DFT results

Formula	System	Method	Remark	Switching energy barrier [meV per 10-atom cell]
1L CuAlP$_{2}$S$_{6}$ (CuInP$_{2}$S$_{6}$ prototype)	coherent polarization reversal at fixed lattice	DFT (LDA)	not checked against measurements	121.73
1L CuAlP$_{2}$Se$_{6}$ (CuInP$_{2}$S$_{6}$ prototype)	coherent polarization reversal at fixed lattice	r²SCAN+rVV10	not checked against measurements	55.90